transition-state theory on rev-vdW-DF2//r²SCAN+rVV10 predicts that the reaction O-H* + Ti(NMe2)4 → O-Ti(NMe2)3* + HNMe2 (Ti(NMe2)4 = tetrakis(dimethylamido)titanium) at a full inhibitor layer of acetic acid (bound by AcOH + OH* → C2H3O2* + H2O; 3.4 per nm²), less one molecule per cell, on a-SiO2 (4.1 OH/nm²) (1.45 nm² cell, gas at 10 Pa) (remark: not checked against measurements; from a constrained structure, not a true saddle; one patch of a glass that a learned potential made; the separated products may be too high; the slab has a lower form; with estimated vibrations) has a log10(r_net / s⁻¹) per site at 150 °C, competing reactions neglected of 2.7, a log10(r_net / s⁻¹) per site at 250 °C, competing reactions neglected of 1.2 and a log10(r_net / s⁻¹) per site at 350 °C, competing reactions neglected of 0.2.